First-principles data

B2 CoFe [Pm-3m]; GGA-PBE; D(E) averaged from about 0.2 eV below to about 0.2 eV above EF 0.654 states/eV per atom; mean magnitude of the group velocity on the Fermi surface 4.155 10⁵ m/s; electron spin polarization in an energy window around EF -55.30 %; maximum local spin moment 2.805 μ_B [experiment: ordered moment = 2.9 μB (for Fe, ordered alloy, neutron diffraction and magnetometer)]
K1 O6 Sn1 Ti1 Zr1 [#8]; MACE-MPA-0 (machine-learned potential) (remark: doubtful: the cell and its end members may not have kept one structure); mixing enthalpy with respect to Amm2 KTiSn2O6 and Amm2 KTiZr2O6 -35.02 meV atom⁻¹
Al1 Cd1 In2 Ni4 Zr2 [#38]; MACE-MPA-0 (machine-learned potential); GH 34.84 GPa; modulus of elasticity (Hill average) 94.11 GPa; maximum zone-centre vibrational frequency of the computational cell 216.7 cm^-1
rhombohedral BiAlO3 [#161], (11-20) face, 8.1 Å film; r²SCAN; calculated smallest valence-to-conduction band gap at the same k-point 3.378 eV